Computed values

Formula & Symmetry & Case & Theory & Remark & Length of the most stretched Ni–Al bond at 15% tensile strain [Å] & Length of the most stretched Ni–Al bond at 17.5% tensile strain [Å] & Length of the most stretched Ni–Al bond at 20% tensile strain [Å] & Length of the most stretched Ni–Al bond at 22.5% tensile strain [Å] & Length of the most stretched Ni–Al bond at 25% tensile strain [Å] & Length of the most stretched Ni–Al bond at 27.5% tensile strain [Å] \\
\hline
cubic nickel monoaluminide & Pm$\bar{3}$m & constant hydrostatic P = 4 GPa, tension ∥ [111], other σ$_{ij}$ relaxed, σ and ε referenced to the state under P alone & r2SCAN & past the first instability in r2SCAN & 2.829 & 2.890 & 2.952 & 3.013 & 3.075 & 3.136 \\